Calculated properties

Within HSE03, a neutral Sn-on-Si antisite defect (Sn_Si) in orthorhombic ordered Sn₀.₅Si₀.₅O₂ (space group Cmmm) (24-atom supercell) is found to have a theoretical widest band gap in the vicinity of the Fermi level of 3.942 eV and a theoretical highest occupied to lowest unoccupied eigenvalue gap of 3.942 eV. WTa3O8 (space group Cmmm) was studied in GGA-PBE, where its average volume per atom equals 11.8 A^3/atom. A neutral Zr interstitial (Zrᵢ) in tetragonal CuZrSi₂ (space group P4/nmm) (32-atom supercell) was studied in GGA-PBEsol, where its average DOS within approximately ±0.4 eV of the Fermi level equals 0.282 states/eV per atom. Substitutional Sb on the Se site (Sb_Se) in trigonal WTaS₃Se (space group P3m1) (substitution level 1/4) was studied in PBE+D3(BJ), where its ΔE_sub equals 2.09 eV. Within GGA-PBEsol, tetragonal ordered CdSe₀.₅Te₀.₅ (space group P4/nmm) is found to have an average volume per atom of 24.8 A^3/atom. TiSnS3Te (space group P3m1) was studied in PBE+D3(BJ), where its unit-cell edge length a equals 3.603 Å and its lattice parameter c equals 11.93 Å. Within r2SCAN meta-GGA, a (100)-oriented CrB-type calcium monosilicide surface (9.0 Å thick layer) is found to have a work function of 3.58 eV. A neutral vacancy on the Si sublattice (V_Si) (site 3 of 4) in monoclinic ordered W₀.₇₅Mo₀.₂₅Si₂ (space group P2/m) (24-atom supercell) was studied in GGA-PBEsol, where its average outward displacement of the defect's nearest neighbors equals -0.027 Å and its max. displacement of host atoms equals 0.123 Å. rhombohedral V₂Te₃ (space group R3̄) was studied in HSE06 hybrid DFT, where its theoretical E_gap equals 0.00 eV. Within revPBE+D3(BJ), a two-dimensional (2D) nanosheet of monoclinic ordered GeAs₀.₅P₀.₅ (space group Cm) (1 layer thick) is found to have a theoretical E_gap of 1.67 eV. a (110)-oriented tetragonal NiFe₂Ru surface (space group P4/mmm) (8.4 Å thick layer) was studied in GGA-PBEsol, where its γ_surf equals 2.27 J/m^2. rhombohedral In₂AlScO₆ (space group R3) was studied in GGA-PBEsol, where its static k value equals 14.4. Within DFT-LDA, a (001)-oriented monoclinic ordered Si₀.₅Ge₀.₅ surface (space group C2/c) (9.6 Å thick hydrogen-passivated film) (remark: doubtful: it includes the strain energy of another functional's geometry) is found to have an excess energy per unit surface area vs. the bulk and free H₂ molecules of 0.155 J/m^2. A two-dimensional (2D) nanosheet of trigonal ordered PtSe₁.₅Te₀.₅ (space group P3m1) (1 layer thick) was studied in PBE+D3(BJ) (remark: doubtful), where its valence band maximum below the vacuum level equals 4.59 eV. Ti2GeO6 (space group C2) was studied in LAK, where its theoretical E_gap equals 4.35 eV. Experiment gives CdS (phase not stated) an ionisation energy of 6.7 eV (single crystal, (110) face, 1x1 surface). Within GGA-PBE, a (110)-oriented zinc-blende cadmium monosulfide surface (12.6 Å thick layer) is found to have a valence band maximum below the vacuum level of 6.00 eV. Measurements on BaS (cubic, Fm-3m) find an electron affinity of 0.84 eV (800 K). Within HSE06 hybrid DFT, a (110)-oriented rock-salt barium monosulfide surface (11.4 Å thick layer) is found to have an electron affinity χ of 1.76 eV. Substitutional Sn on the As site (Sn_As) in rhombohedral Li₃K₃PAs (space group R3m) (substitution level 1/4) was studied in GGA-PBE, where its net spin magnetization integrated over the cell equals 1 μ_B and its largest local magnetic moment (spin contribution) equals 0.167 μ_B. Within GW (G₀W₀@LDA), trigonal ordered WTe₁.₅Se₀.₅ (space group P3m1) (remark: doubtful) is found to have a theoretical E_gap of 0.99 eV. a (100)-oriented orthorhombic Fe₂Ru surface (space group Fmmm) (5.7 Å thick layer) was studied in GGA-PBE, where its average nearest-neighbor distance ⟨d_NN⟩ equals 2.394 Å, its z_max − z_min of the slab's atomic positions equals 4.191 Å and its shortest nearest-neighbor distance equals 2.369 Å. Within r²SCAN+rVV10, substitutional Zr on the In site (Zr_In) in tetragonal ordered In₀.₅Al₀.₅N (space group I4̄2d) (substitution level 1/8) (remark: doubtful: it includes the strain energy of another functional's geometry) is found to have a ΔE_sub of -1.91 eV. Within GGA-PBEsol, monoclinic Ga₉Nb₂Zr (space group C2/m) is found to have a mean Nb–neighbor distance (12 nearest neighbors) of 2.833 Å. Within GGA-PBE, the (010) surface of Ni3In2Sb2 (space group Cm) (6.1 Å film) is found to have a γ_surf of 0.90 J/m^2. A neutral Si interstitial (Siᵢ) in monoclinic Si₂CO₆ (space group C2) (36-atom supercell) was studied in GGA-PBE, where its max. displacement of host atoms equals 0.920 Å. Within GGA-PBEsol, a two-dimensional (2D) nanosheet of monoclinic SnHfS₄ (space group C2/m) (1 layer thick) (remark: doubtful: it includes the strain energy of another functional's geometry) is found to have a ΔE_f of -0.94 eV atom⁻¹. Measurements on NiS (R3m) find a formation enthalpy of -82 kJ/mol (millerite, 298.15 K). beta-nickel sulphide was studied in GGA-PBE, where its ΔE_f equals -0.37 eV atom⁻¹. Measurements on MoS2 (P63/mmc) find an electron affinity of 4 eV. A two-dimensional (2D) nanosheet of rhombohedral moly disulfide (1 layer thick) was studied in PBE0@PBE, where its electron affinity χ equals 3.46 eV. Within GGA-PBE, a (112̄0)-oriented trigonal Al₂InP₃ surface (space group P3m1) (4.0 Å thick layer) is found to have a valence band maximum below the vacuum level of 5.85 eV. tetragonal SnCs₂BrCl₅ (space group I4mm) was studied in GGA-PBEsol, where its density ρ equals 3.748 g/cm3, its average nearest-neighbor distance ⟨d_NN⟩ equals 2.743 Å, its unit-cell edge length a equals 7.421 Å, its lattice parameter c equals 10.32 Å, its average Cl nearest-neighbor distance equals 2.454 Å and its average Br nearest-neighbor distance equals 2.607 Å. a (110)-oriented orthorhombic NiCoFe₂ surface (space group Pmmm) (8.1 Å thick layer) was studied in DFT-LDA, where its work function equals 4.96 eV. A neutral Se-on-Pt antisite (site 1 of 4) in Pt4SSe3Te4 (space group P3m1) (36-atom cell, from the pure elements) was studied in PBE+D3(BJ), where its formation energy E_f equals 1.47 eV. In experiments on the (0001) surface of Co (P63/mmc), the work function is 5.2 eV (single crystal, (0001) face, angle-resolved photoemission). a (0001)-oriented hcp cobalt metal surface (space group P6₃/mmc) (11.9 Å thick layer) was studied in DFT-LDA, where its work function equals 4.34 eV.